Calculated properties

Task: estimate the DFT-LDA result for CeYCo4Si4 (C2/m).
Answer: shortest Si–neighbor distance in the first coordination shell 2.232 Å and longest Si–neighbour distance in the first coordination sphere 2.492 Å